rev-vdW-DF2 run on the reaction Al(hfac)Cl2* → Al(hfac)Cl* + Cl* on Al/Cu-terminated θ-CuAl2(101), hfac: hexafluoroacetylacetonate (remark: this method missed its lab check; an earlier saddle may be higher) finished: E_TS − E(gas-phase reactant) = -1.41 eV
r2SCAN with a full core hole run on amorphous In-Ga mixed oxide with a molar In-to-Ga ratio of 1:5, O atom (neighbours Ga at 1.83 Å (which has 4 O), Ga at 1.84 Å (4 O), In at 2.19 Å (6 O)), no defects, quench #6, broadening = 1 eV, energy calibrated to expt. ZnO peak (remark: such values missed their lab check; a learned potential made the glass) finished: oxygen K-edge photoabsorption onset (defined by σ reaching 0.25 Mb) = 532.56 eV, centroid energy of the O K-edge absorption spectrum between 528 and 548 eV = 538.61 eV, 1st peak energy in O K-XANES (of 3 peaks) = 534.6 eV, absorption peak position E_peak at the O K edge (peak 2 of 3) = 537.3 eV, energy of the 3rd of 3 peaks in the O K-edge XAS spectrum = 545.5 eV
PBEsol on r2SCAN geometries run on Ta (space group Im-3m), Sc migration by the vacancy mechanism, on Ta's site, paired with a vacancy of Ta (remark: not checked against measurements) finished: migration energy for three-dimensional diffusion = 0.86 eV, E_saddle,max (solute hops) − E_min (solute–vacancy pair) = 0.36 eV, solute–vacancy binding enthalpy at 0 K (positive when the pair is bound) = 0.59 eV
RPBE//rev-vdW-DF2 run on the reaction HCHO* → HCO* + H* on Ir(111) precovered with 1.9 hfac per nm², 1.61 nm² cell, hfac: hexafluoroacetylacetonate (remark: any barrier to entering the layer is left out; the saddle is mainly another motion than the bond's breaking) finished: E_TS − E(gas-phase reactant) = 0.54 eV
B2GP-PLYP-D3(BJ)//ωB97X-D3(BJ) run on gas-phase ion-pair formation e⁻ + VO(OEt)3 → VO(OEt)2⁻ + OEt⁺ (rearranged) + e⁻ (remark: not checked against measurements) finished: thermochemical threshold at 0 K = 9.52 eV
DFT-HSE06 run on corundum (Al2O3), Cl–Ga complex (Cl_O–Ga_Al), charge 0, spin 1/2, about C1 symmetry, nucleus: O with 3 Al at 1.81 to 1.91 Å, 2.47 Å from the atom with the most spin (remark: this charge is never the stable one) finished: principal component of A(¹⁷O) with the smallest absolute value = -14.1 MHz, intermediate-magnitude principal value of the ¹⁷O hyperfine tensor = -14.3 MHz, principal component of A(¹⁷O) with the largest absolute value = -23.3 MHz, core contribution to the ¹⁷O Fermi contact term = 2.07 MHz
rev-vdW-DF2//r2SCAN+rVV10 run on hydroxylated monoclinic ZrO2(-111), with 4.5 bridging OH per nm², reaction (O)2Zr(NMe2)2* + H2O → (O)2Zr(NMe2)(OH)* + HNMe2 (co-reactant's ligand exchange; following O-H* + Zr(NMe2)4 → O-Zr(NMe2)3* + HNMe2 and then O-H* + O-Zr(NMe2)3* → (O)2Zr(NMe2)2* + HNMe2; the grafted Zr is bonded to four O of the surface), 1.33 nm² cell (remark: r2SCAN+rVV10 missed its lab check on barriers; a higher saddle may lie on the way; the saddle covers only a later part of the step; the saddle covers only part of the step) finished: ΔE‡_rev (referenced to an intermediate) = 0.24 eV
RPBE run on Ta diffusion along the Σ5 (210)[001] symmetric tilt grain boundary in fcc Cu (remark: the same calculation in r2SCAN missed its lab check) finished: activation energy for diffusion along [1-20] (including any defect formation energy) = 1.52 eV
PBEsol ΔSCF on HSE06 geometries run on fully strained Al0.25Ga0.75N on (0001) GaN, N atom (bonded to 4 Ga at 1.94 to 1.96 Å; 3.2 Å from the defect's centre; 3.5 Å into the GaN from the interface at the N face (000-1) of GaN) at an N vacancy (charge 0; spin moment 1 μB; 3.6 Å into the GaN from the interface at the N face (000-1) of GaN) in a stack (remark: atoms' shifts narrowly missed their lab check; one small model of the interface; the alloy is an ordered stand-in) finished: initial-state contribution to the N 1s core-level shift relative to the mean line position inside defect-free GaN = 0.01 eV, ΔE_B(N 1s), final-state component, referred to the average line inside the GaN in the defect-free structure = -0.15 eV
PBEsol on r2SCAN geometries run on WN (space group Pm-3m), Pt in an interstitial position (Pt_i) (remark: not checked against measurements; it pushes an atom of W off its site) finished: dissolution energy of Pt, referenced to bulk Pt = 3.49 eV
DFT (LDA) run on Ba5Zr4O13 (Ruddlesden-Popper), zero-stress equilibrium, C2/c structure, high-symmetry RP parent axes a ≤ b, single domain, 0 K, fixed strain (remark: not checked against measurements; its symmetry isn't settled) finished: b-axis large-signal dielectric constant κ for a ±1 MV/cm field swing = 47.9, field-induced polarization along b at 1 MV/cm = 4.15 μC/cm2, dielectric energy density at an applied field of 1 MV/cm in the b direction = 2.10 J/cm³
PBEsol ΔSCF on r2SCAN+rVV10 geometries run on amorphous HfO2 with 6.7 F per nm², surface Hf atom (bonded to 5 F and O, and to N of the adsorbate; 1.7 Å below the adsorbate-free surface's top heavy atom) beside intact adsorbed N2H4, coverage 0.84 per nm² (remark: its lab check passed, but had no case like this; one small patch, and a learned potential made the glass; the surface is metastable, as it has a lower form; its calibration, in a metal, may not carry over; a bond of the surface opens; less sure for a transition metal in a compound) finished: binding energy E_b of the hafnium 4f7/2 level with respect to the vacuum level of the surface without adsorbates (calibrated to one measured line) = 22.79 eV